DFT results

Compound, System, Theory, Remark, Energy required to remove the H atom to a free neutral atom at fixed defect charge +1 [eV], Energy required to remove the H atom to a free neutral atom at fixed defect charge 0 [eV], Energy cost of removing the bound H as a free atom with the Fermi energy at the valence band edge Ev of GaN [eV], "Hydrogen binding energy referenced to the isolated atom (Fermi energy at the center of the GaN bandgap, positive if favorable) [eV]", "BE w.r.t. free H atom (positive = bound, EF at GaN CB edge) [eV]"
C on N's site with added H near the interface of Al2O3 on GaN(0001), "interface 1 (Al2O3 on Ga-polar GaN(0001)), 4.1 Å into the GaN", HSE06, one site in one model; not checked against measurements, 3.22, 3.37, 3.30, 2.51, 0.90